DFT results

formula  theory  thermal ionization energy of the first trapped electron [eV]  effective Hubbard U of the defect [eV]  E_binding [eV]
threefold vacancy beside Mg in HfO2 at Δμ(O) = −2 eV  HSE  1.30  0.684  1.83